r2SCAN+U run on triclinic Pt2Fe2O7 (P-1, no. 2) finished: G = 69 GPa, E = 183 GPa